formula	space group	case	method	result
Y2CuAgSe4	Pm, No. 6	+1.2% (001) biaxial strain	r2SCAN meta-GGA	maximum distance from Ag to its first-shell neighbors 2.687 angstrom; strain component in the direction normal to (001) -0.967 %
AgCu4NiSn2	Pmm2, No. 25	[010] axis strained uniaxially by -3%	r2SCAN meta-GGA	maximum distance from Ag to its first-shell neighbors 2.993 angstrom; average strain perpendicular to the loading direction 0.961 %
Mg2AgF5	Cmcm, No. 63	-1% (001) biaxial strain	HSE06 hybrid DFT	maximum distance from Ag to its first-shell neighbors 2.436 angstrom; strain component in the direction normal to (001) 0.866 %
ε-Ag3Sn	Pmmn	-	r2SCAN meta-GGA	maximum distance from Ag to its first-shell neighbors 3.036 angstrom
Ag2SnSSe2	Cmc21, No. 36	-	HSE06 hybrid DFT	maximum distance from Ag to its first-shell neighbors 2.715 angstrom
Pt5Ag3	Amm2, No. 38	-1% (001) biaxial strain	r2SCAN meta-GGA	maximum distance from Ag to its first-shell neighbors 2.990 angstrom; strain component in the direction normal to (001) 1.225 %
AuAg4CuSn4	Pm, No. 6	+1% (100) biaxial strain	DFT (PBEsol)	maximum distance from Ag to its first-shell neighbors 3.499 angstrom; strain component in the direction normal to (100) -1.517 %
Ag5Cu3	Amm2, No. 38	[010] axis strained uniaxially by +1.6%	r2SCAN meta-GGA	maximum distance from Ag to its first-shell neighbors 3.109 angstrom; average strain perpendicular to the loading direction -0.625 %